Computed values

Crystal & Space group & System & Method & Remark & Result \\
\hline
tetragonal Pt$_{12}$TaY$_{3}$ & P4/mmm & neutral yttrium vacancy (VY) (site 2 of 2), 32-atom cell, from the pure elements & DFT-PBEsol & - & ΔE$_{f}$ 5.60 eV \\
La8Pt2Se2TeS3 & C2/m & - & DFT-r2SCAN & - & electronic density of states near the Fermi level (within about 0.4 eV) 0.668 states/eV per atom; energy of mixing ΔE$_{mix}$ (reference states: La$_{4}$PtSeS$_{2}$ and La$_{4}$PtSeTe$_{2}$, both in space group Imma) 19.32 meV/atom \\
cubic Al$_{12}$Mn & Im$\bar{3}$ & gold on the aluminum site (AuAl), 8.33% Au & PBEsol+DMFT & - & largest paramagnetic-state d-shell local moment at long times 0.470 Bohr magnetons; maximum short-time (τ = 0) d-shell moment 1.966 Bohr magnetons \\
monoclinic GaPt$_{2}$Pd$_{4}$La$_{2}$ & C2/m & - & MACE-MPA-0 (machine-learned potential) & - & heat of formation -0.88 eV/atom \\
monoclinic ordered Hg$_{0.375}$Zn$_{0.625}$S & Pm & aluminum on the zinc site (AlZn) (site 4 of 5), 1 in 10 & DFT-HSE06 & - & calculated width of the largest electronic gap close to E$_{F}$ 1.606 eV; calculated E$_{gap}$ (HOMO-LUMO) 0.000 eV \\
Sc6Ag5Sn & Immm & - & DFT-r2SCAN & - & cell parameter a 4.862 Å; lattice parameter b 6.885 Å; lattice parameter c 14.62 Å; ρ 6.296 g/cc; mean nearest-neighbour distance 2.933 Å; minimum interatomic distance 2.916 Å \\
hexagonal AuPdO$_{2}$ & P6$_{3}$/mmc & neutral gold-on-palladium antisite defect (AuPd), 32-atom cell, from the pure elements & DFT-HSE06 & doubtful: it includes the strain energy of another functional's geometry & ΔE$_{f}$ 1.36 eV \\
monoclinic Ni$_{2}$CoAl$_{12}$ & C2/m & - & PET-OMat-S (machine-learned potential) & - & Debye temperature from elastic wave velocities 474.5 K \\